Computed values

## RbPaPuO6 (Imma)
r2SCAN results
per-atom electron population of the occupied Rb(4p) states: 6.0
centre of gravity of the occupied Rb 4p states with respect to the top of the valence band: -10.63 eV
per-atom electron population of the occupied Pa(6d) states: 1.5
centre of gravity of the occupied Pa 6d states with respect to the top of the valence band: -3.86 eV
per-atom electron population of the occupied Pa(5f) states: 1.5
centre of gravity of the occupied Pa 5f states with respect to the top of the valence band: -2.62 eV

## Nb5WMn4 (P4/mmm)
r2SCAN results
mean net atomic charge of Nb from Bader analysis: 0.73 e
mean net atomic charge of W from Bader analysis: -0.77 e
mean net atomic charge of Mn from Bader analysis: -0.72 e

## TiTaMoO6 (P-31c, No. 163)
r2SCAN+U results
in-plane (ab) electron effective mass: 1.7 m_0
electron effective mass along c: 2.1 m_0

## La2Rh3CuP4 (P-4m2, No. 115)
r2SCAN results
ρ × λ (worst axis): 53.4 ×10⁻¹⁶ Ω m²

## La6As5Te (C2/m, No. 12)
r2SCAN+rVV10 results
stiffness matrix element C46: 20.3 GPa

## Li2BaMg2Ge2 (R-3m)
r2SCAN results
shear modulus G: 33.2 GPa
Young's modulus E: 78.3 GPa
Poisson's ratio (μ): 0.18
density: 3.59 g/cc
hydrostatic bulk modulus: 40.5 GPa
universal anisotropic index: 0.33

## Mg2CuAu9 (P4/mmm, No. 123)
r2SCAN results
density of states at the Fermi energy: 0.29 per eV per atom

## BaAuZn2 (Cmcm)
r2SCAN results
unscreened intraband plasma energy: 3.92 eV
minimum Drude plasma frequency over polarization directions: 2.69 eV
ħω of the lowest plasmon: 7.71 eV
plasmonic FOM (−Re ε/Im ε) at 633 nm: 0.55
solar absorptance of an opaque sample: 38 %
visible transmittance T_vis at a film thickness of 10 nm: 32 %

## NiRh3Ga (Cmcm, No. 63)
r2SCAN results
principal EFG component Vzz at the Ni site: 0.44 ×10²¹ V/m²
EFG asymmetry (Ni): 0.18
Ni quadrupolar coupling constant CQ (absolute value): 1.74 MHz
maximum nickel nuclear quadrupole resonance (NQR) frequency: 0.876 MHz
principal EFG component Vzz at the Ga site: -2.16 ×10²¹ V/m²
EFG asymmetry (Ga): 0.31

## Sc2MgRh4In (R-3m, No. 166)
r2SCAN results
Sc–Rh nearest-neighbor distance: 2.71 Å
Mg–Rh nearest-neighbor distance: 2.73 Å
Rh–In nearest-neighbor distance: 2.76 Å

## X1-LSO
r2SCAN results
per-atom electron population of the occupied O(2p) states: 5.0
centre of gravity of the occupied O 2p states with respect to the top of the valence band: -2.37 eV

## Ni3Sb2Se2 (C2/m)
r2SCAN results
formation energy from the elements: -0.26 eV/atom